When a Ga atom (bonded to 5 O; to 4 O without the defect; 3.00 Å from the defect) at interstitial H (charge -1; as a hydroxyl; nearest metals Ga at 2.3 Å, Zn at 2.6 Å, In at 2.8 Å, In at 2.8 Å and Zn at 2.9 Å) in low-density a-InGaZnO₄ (ρ = 5.53 g/cm³) is calculated with r2SCAN (remark: such values missed their lab check; a learned potential made the glass; it may ionize in a larger cell; metals trap two of the electrons, and in HSE06 such forms are almost never as stable as charge +1; includes a lasting rearrangement of the glass), the ⁷¹Ga C_Q is -17.6 MHz and the electric field gradient asymmetry parameter is 0.48.